Simulation summary

Calculations on LiTa2H6 [C2/m] with r2SCAN meta-GGA yield a Vzz at the Li nucleus of -0.05 ×10²¹ V/m², an EFG asymmetry (Li) of 0.04, a magnitude of the Li quadrupole coupling constant of 0.044 MHz, a highest-frequency Li NQR line of 0.022 MHz, a Vzz at the Ta nucleus of 2.73 ×10²¹ V/m² and an EFG asymmetry (Ta) of 0.39.
Calculations on Y₆Ni₂Ag [Immm] with r2SCAN meta-GGA yield a ΔEf of -0.2 eV atom⁻¹.
With r2SCAN meta-GGA, we obtain for LiIn3F6 [Fm-3m] a distance between the nearest indium and fluorine atoms of 2.09 angstrom and a distance between the nearest lithium and fluorine atoms of 2.10 angstrom.
With r²SCAN+rVV10, we obtain for C₁₂H₇Cl₃ [P1̄] an average partial charge on carbon by Bader partitioning of 0.02 e, an average partial charge on hydrogen by Bader partitioning of 0.06 e and an average partial charge on chlorine by Bader partitioning of -0.23 e.
Calculations on La₃Au₂Sn₄ [C2/m] with r2SCAN meta-GGA yield a ratio of absorption cross-section to particle volume for a small sphere suspended in water at wavelengths of 400 to 700 nm of 14 μm²/μm³ and a ratio of absorption cross-section to particle volume for a small sphere suspended in water at wavelengths of 700 to 1350 nm of 6.1 μm²/μm³.
Measurements on AgAlTe2 (I-42d) find a band gap of 2.27 eV (chalcopyrite, 300 K). With HSE06 hybrid DFT, we obtain for AgAlTe2 [I-42d] a calculated VBM–CBM gap of 2.1 eV.
With r²SCAN+rVV10, we obtain for CsLa3CBr6 [C2/m] a Cs 5p orbital occupancy per atom of 6.0, a normalized first moment of the occupied Cs 5p projected density of states about the VBM of -10.45 eV, a La 5d orbital occupancy per atom of 1.8, a normalized first moment of the occupied La 5d projected density of states about the VBM of -3.88 eV, a La 4f orbital occupancy per atom of 0.2 and a normalized first moment of the occupied La 4f projected density of states about the VBM of -3.58 eV.
Calculations on TiTaIn₂ [P4/mmm] with r2SCAN meta-GGA yield a modulus of rigidity of 61.0 GPa, a Young modulus of 156 GPa, a Poisson ratio of 0.28, a ρ_calc of 9.91 g/cm^3, an inverse volume compressibility of 117 GPa and a universal anisotropy factor AU of 1.3.